clean Cu(111), surface Cu atom (bonded to 9 Cu, and to I of the adsorbate; level with the adsorbate-free surface's top heavy atom; one of 10 alike) beside reacted SnI4 (split into I2Sn (on Cu) and 2 × I (on Cu)), coverage = 1.14/nm2 | r²SCAN on r²SCAN+rVV10 geometries (remark: other products may be lower) | Bader charge of Cu (ground state): 0.06 e | Bader charge of Cu (with the core hole, counting its charge): 0.57 e | range of the initial-state Cu 2p3/2 shifts over the like atoms (highest less lowest): 0.07 eV